Simulation summary

Within RPBE, Sc at the Mo(001)/TiN(001) coincidence interface (one solute per 0.79 nm² of interface, lattice-matched at 8:9 surface cells with a 45° twist, mismatch strain of -0.7% and -0.7% taken up by TiN) (remark: not checked against measurements; an idealized interface, with no sites tried inside the TiN) is found to have an E_seg,min (from a bulk Mo substitutional site, negative if bound) of -1.28 eV.

Pt at the Σ13 (510)[001] symmetric tilt grain boundary in bcc Mo (substituting for Mo 1.3 Å from the boundary plane, one solute atom per 0.76 nm²) was studied in DFT (r2SCAN) (remark: this method missed its lab check), where its segregation energy ΔE_seg from a bulk Mo substitutional site (negative if bound) equals -0.99 eV.

copper at the coincidence-lattice interface of molybdenum (110) with the nitrogen-terminated (0001) face of WC-type TaN (one solute per 1.05 nm² of interface, lattice-matched at 15:14 surface cells with a 0.4° twist, mismatch strain of 1.4% and -0.7% taken up by TaN) was studied in DFT (PBEsol) (remark: not checked against measurements; an idealized interface, with no sites tried inside the TaN), where its E_seg,min (from a bulk Mo substitutional site, negative if bound) equals -0.40 eV.